Formula, Space group, Method, Average nearest-neighbor distance at the 3-coordinate Se site [Å]
HfSnSe4, C2/m, r²SCAN+D3(BJ), 2.695
ZrTaSnSe6, "Cm, No. 8", r²SCAN+rVV10, 2.676
HfPtSe4, "C2/m, No. 12", r²SCAN+D3(BJ), 2.601
VNi2Se6, "C2/m, No. 12", r²SCAN+rVV10, 2.419
NbHfPt2Se8, "C2/m, No. 12", r²SCAN+rVV10, 2.573